InGa2B2P5 in I-4m2, No. 119 ((001) biaxial strain, ε = -1%) was studied in rev-vdW-DF2, where its calculated smallest direct gap equals 0.454 eV.
FeAlO3 in R32, No. 155 (at a pressure of 6 GPa) was studied in DFT (PBEsol), where its relative volume change equals -2.691 %.
PtNi3Ge2Si2 in Pm, No. 6 ((001) biaxial strain, ε = +3%) was studied in DFT (PBEsol), where its lattice parameter along the a axis equals 5.480 Å, its b-axis lattice constant equals 3.560 Å, its c equals 5.586 Å, its theoretical density equals 8.726 g cm⁻³, its ⟨d_NN⟩ equals 2.338 Å and its shortest Si–X distance (X in the first shell) equals 2.248 Å.
An atomically thin sheet of ZrTiSnSe6 (in-plane strain: +1.2%, biaxial) was studied in HSE06 hybrid DFT, where its calculated E_g equals 1.05 eV.
Within r2SCAN meta-GGA, CdSnO3 in C2/m, No. 12 is found to have an effective mass of electrons of 0.21 m0.
Within SevenNet-0 (machine-learned potential), SnO in Pmn21, No. 31 (remark: doubtful: it includes the strain energy of another functional's geometry) is found to have a ΔE (vs. Cmc21 phase) of -35.24 meV atom⁻¹.
SnSiC2 in P63mc, No. 186 ((0001) biaxial strain, ε = -1.6%) was studied in DFT (PBE), where its volume per atom equals 13.0 Å³ per atom.
Zr6Fe7Ga16 in I4/mmm, No. 139 was studied in DFT (PBE), where its lattice parameter along the a axis equals 8.663 Å and its c equals 12.09 Å.
Within MACE-MPA-0 (machine-learned potential), Pt2GaAl2 in P3m1, No. 156 is found to have a bulk modulus B_0 of 154 GPa.
Ac2ZnGe in Fm-3m was studied in DFT (PBEsol), where its elastic stiffness c44 equals 26.81 GPa, its Poisson's ratio (Voigt–Reuss–Hill average) equals 0.312, its longitudinal sound velocity v_l (polycrystalline) equals 3.055 km s⁻¹, its transverse acoustic velocity v_T in polycrystalline form equals 1.596 km s⁻¹ and its elastic Debye temperature θ_D equals 174.8 K.
Within DFT (PBE), RuCo2NiSi8 in Cmmm, No. 65 (at a pressure of 2.5 GPa) is found to have a density of states within about 0.4 eV of the Fermi energy of 0.325 states/eV per atom.
AuCuSb in Pmm2, No. 25 ((001) biaxial strain, ε = -1.5%) was studied in r2SCAN meta-GGA, where its density of states within about 0.2 eV of the Fermi energy equals 0.358 states/eV per atom.